DFT results

When the antipolar Pbca phase of Hf0.5Zr0.5O2 with 12.5% of the cations replaced by Al, another 6.25% by Ce and 3.12% of the O atoms removed for charge compensation (stress-free, one quasi-random Hf13Zr13Al4Ce2O62 cell) is calculated with r2SCAN+rVV10 (remark: not checked against measurements), the shortest edge of the pseudocubic cell is 5.014 Å, the middle edge of the pseudocubic cell is 5.055 Å and the longest edge of the pseudocubic cell is 5.198 Å. When Mg-doped tetragonal (P42/nmc) ZrO2 with Mg on 3.12% of cation sites and compensating vacancies on 1.56% of O sites (clamped to the polar phase's (001) plane at -1% biaxial strain, in its own lowest orientation, one quasi-random Zr31MgO63 cell) is calculated with PBEsol (remark: not checked against measurements), the shortest edge of the pseudocubic cell is 4.998 Å, the middle edge of the pseudocubic cell is 5.082 Å and the longest edge of the pseudocubic cell is 5.195 Å. When tetragonal (P42/nmc) ZrO2 with Ce on 6.25% of the cation sites (clamped to the polar phase's (111) plane at +1% biaxial strain, in its own lowest orientation, one quasi-random Zr30Ce2O64 cell) is calculated with LDA (remark: not checked against measurements), the shortest edge of the pseudocubic cell is 5.070 Å, the middle edge of the pseudocubic cell is 5.075 Å and the longest edge of the pseudocubic cell is 5.166 Å. When La/Ta co-doped tetragonal ZrO2 (P42/nmc) with 6.25% La and 6.25% Ta on the cation sites (clamped to the polar phase's (001) plane at +2% biaxial strain, in its own lowest orientation, one quasi-random Zr28La2Ta2O64 cell) is calculated with PBEsol (remark: not checked against measurements; the tetragonal cell is distorted, and is tetragonal only on average), the shortest edge of the pseudocubic cell is 5.061 Å, the middle edge of the pseudocubic cell is 5.188 Å and the longest edge of the pseudocubic cell is 5.382 Å.